Q: What does r²SCAN give for Zr2ReAg (space group #123)?
A: The magnetization M is 0.00 Bohr magnetons per atom.

Q: What does r²SCAN give for GaAl4Sb5O20 (space group #12)?
A: The magnetization M is 0.00 Bohr magnetons per atom.

Q: What does GGA-PBEsol give for NaIrH3 (space group #221)?
A: The magnetization M is 0.00 Bohr magnetons per atom.

Q: What does r²SCAN give for Pt2Si (space group I4/mmm)?
A: The magnetization M is 0.00 Bohr magnetons per atom.

Q: What does r2SCAN+rVV10 give for TcO3F (space group #113)?
A: The magnetization M is 0.00 Bohr magnetons per atom.

Task: estimate the r²SCAN result for KNb4O6 (space group #123).
Answer: magnetization M 0.00 Bohr magnetons per atom

Task: estimate the r²SCAN result for Nb4N5 (space group #87).
Answer: magnetization M 0.00 Bohr magnetons per atom

Task: estimate the r2SCAN+rVV10 result for LuCuTe2 (space group #160).
Answer: magnetization M 0.00 Bohr magnetons per atom

Q: What does r²SCAN give for BeP (space group #139)?
A: The magnetization M is 0.00 Bohr magnetons per atom.

Q: What does r2SCAN+rVV10 give for RbNbSe2S (space group #36)?
A: The magnetization M is 0.00 Bohr magnetons per atom.

Q: What does r²SCAN give for MgMoO4 (space group #63)?
A: The magnetization M is 0.00 Bohr magnetons per atom.

Task: estimate the r²SCAN result for Y4NiCu3Si4 (space group #6).
Answer: magnetization M 0.00 Bohr magnetons per atom

Q: What does HSE06 give for half-Heusler NaZnSb?
A: The magnetization M is 0.00 Bohr magnetons per atom.

Task: estimate the r²SCAN result for Ce3O2N2Te (space group #115).
Answer: magnetization M 0.00 Bohr magnetons per atom

Task: estimate the r2SCAN+U result for Na3VF6 (space group C2/m) (remark: the magnetic order is undecided).
Answer: magnetization M 0.20 Bohr magnetons per atom

Q: What does GGA-PBEsol give for AcBiTe (space group #139)?
A: The magnetization M is 0.00 Bohr magnetons per atom.